Task: estimate the rev-vdW-DF2 result for Nb in place of one Al atom in the top plane of the Al/Ru-terminated RuAl(110) surface.
Answer: h_Nb above the clean-surface top atomic plane 0.04 Å, deviation of the niobium atom from the regular lattice position 0.04 Å, Nb–Ru NN distance 2.60 Å, Nb–Al NN distance 3.02 Å, Bader charge on Nb 1.01 e and maximum relaxation distance of any host atom 0.08 Å

Task: estimate the rev-vdW-DF2 result for substitutional Nb at the Al site 2.2 Å below the Al/Rh-terminated RhAl(110) surface.
Answer: h_Nb above the clean-surface top atomic plane -2.06 Å, deviation of the niobium atom from the regular lattice position 0.13 Å, Nb–Rh NN distance 2.50 Å, Nb–Al NN distance 3.01 Å, Bader charge on Nb 1.34 e and maximum relaxation distance of any host atom 0.11 Å